Computed values

Crystal	Symmetry	System	Method	Remark	Result
AgCu2	C2/m	neutral Cu-on-Ag antisite (12-fold site), 36-atom cell	PBEsol	doubtful: it relaxed to a cell whose proportions differ from the given one's by over 8%	DOS within ~0.4 eV of EF 0.303 states/eV per atom
cubic thallium hexafluorogermanate	Fm-3m	-	PBEsol	-	lowest Γ-point phonon frequency excluding acoustic modes (imaginary reported as negative) 41.63 cm-1; average electronic part of the relative permittivity 2.761; static refractive index n(0) averaged over directions 1.662; optical birefringence (extraordinary minus ordinary) 0.000
Cs2PdH4	P42/mnm	-	r2SCAN	doubtful	hole effective mass (harmonic mean over directions) 8.232 m₀
monoclinic Ge7Si2C3	Cm	neutral Si_Ge center (site 4 of 7), relative to the pure elements, supercell of 36 atoms	HSE06	doubtful: it includes the strain energy of another functional's geometry	formation enthalpy -0.54 eV
tetragonal Al3Ru2	I4/mmm	As_Ru center, 5.56% As substitution	r2SCAN	-	cell parameter a 3.092 angstrom; unit cell dimension c 14.30 angstrom; mean distance between the dopant and its 14 nearest neighbours 2.858 angstrom; relative variation of the volume per atom 1.145 %
rhombohedral Co2GeSi	R3	Zn_Ge center (site 2 of 2), site fraction 1/8	PBEsol	doubtful	substitution energy 0.35 eV
monoclinic Nb5Ta6	C2/m	-	vdW-DF2	-	DOS within ~0.4 eV of EF 1.378 states/eV per atom
tetragonal Zn4SrSi3	P4/mmm	neutral V_Zn center, relative to the pure elements, supercell of 32 atoms	HSE06	doubtful: it includes the strain energy of another functional's geometry	formation enthalpy 0.76 eV